Computed values

Si-I, complex of a Si vacancy and substitutional Ge, charge -1, spin 3/2, about C3v symmetry, nucleus: Si with 3 Si at 2.36 to 2.37 Å, with the most spin, mean of 3 alike by DD-PBE0 on HSE06 geometries (remark: the ground state is unsure; the isotropic part lacks core polarization) => Fermi-contact hyperfine coupling a for silicon-29 -140 MHz, b(²⁹Si) (A∥ = a + 2b) -13.7 MHz